First-principles data

When tetragonal intermetallic Sr2Ag2In (space group P4/mbm, #127) is calculated with r²SCAN, the N(E_F) is 0.55 per eV per atom.
We ran r²SCAN on tetragonal barium silver gallium silicide (Ba2AgGa4Si3) (space group P-4m2, #115) and found that its reflectance at 450 nm is 56 %, its reflectance at 550 nm is 55 %, its reflectance at 633 nm is 59 % and its reflectance at 650 nm is 60 %.
We ran r2SCAN+SOC on triclinic KC3O5N4H (space group P-1, #2) and found that its energy separation of the spin-split valence bands is 0.00 meV, its valence-band spin-splitting coefficient α is 0.00 eV Å, its SOC-induced conduction-band spin splitting is 0.00 meV and its SOC-induced spin-splitting parameter α (conduction band) is 0.00 eV Å.
We ran r²SCAN on 119Sn Mössbauer spectroscopy of rhombohedral copper tin sulfide (Cu4Sn7S16) (space group R3m, #160) and found that its site-averaged isomer shift δ_IS (CaSnO3 or SnO2 reference) is 1.29 mm/s.
We ran r²SCAN on Hf2CrZn (space group P4/mmm) and found that its volume-normalised absorption cross-section of a small spherical particle in water over 400–700 nm is 11 μm²/μm³ and its volume-normalised absorption cross-section of a small spherical particle in water over 700–1350 nm is 4.6 μm²/μm³.
We ran r²SCAN on Ba2Mg7H18 (space group P-1) and found that its valence-band separation E_v1 − E_v2 is 0.02 eV.
We ran r²SCAN on hexagonal intermetallic Hf3CuAu2Al3 (space group P-62m, #189) and found that its shortest Cu–Al bond length is 2.57 Å, its shortest Au–Al bond length is 2.62 Å and its shortest Hf–Cu bond length is 2.75 Å.
When BaCa2Ga4 (space group Immm) is calculated with r²SCAN, the V_zz(Ba) is -3.52 ×10²¹ V/m², the Ba-site field-gradient asymmetry parameter is 0.70, the Ba quadrupolar coupling constant C_Q (absolute value) is 20.1 MHz, the frequency of the uppermost Ba NQR line is 10.8 MHz, the V_zz(Ca) is 0.79 ×10²¹ V/m² and the Ca-site field-gradient asymmetry parameter is 0.96.
When monoclinic Ba6PS2At3 (space group C2/m, #12) is calculated with r2SCAN+rVV10, the V_zz(P) is 0.90 ×10²¹ V/m², the P-site field-gradient asymmetry parameter is 0.00, the V_zz(S) is 0.68 ×10²¹ V/m², the S-site field-gradient asymmetry parameter is 0.00, the S quadrupolar coupling constant C_Q (absolute value) is 1.14 MHz and the frequency of the uppermost S NQR line is 0.569 MHz.
We ran r2SCAN+U on monoclinic LaTi(PO4)2 (space group C2, #5) and found that its dE_g/dP is -9.0 meV/GPa, its calculated V(dE_g/dV) is 0.72 eV, its calculated logarithmic volume derivative of the minimum direct bandgap is 0.56 eV, its normalized volume derivative of the magnetic moment, (V/M)(dM/dV) is 0.09 and its bulk modulus (K) is 80.5 GPa.
When orthorhombic intermetallic Y4IrCu3 (space group Pmm2, #25) is calculated with r²SCAN, the ε″ (interband, 3 eV) is 9.2 and the ε″ (interband, 5 eV) is 5.5.
When Ba2TcF8 (space group C2/m) is calculated with r²SCAN, the Bader partial charge averaged over Ba sites is 1.75 e, the Bader partial charge averaged over Tc sites is 2.44 e and the Bader partial charge averaged over F sites is -0.74 e.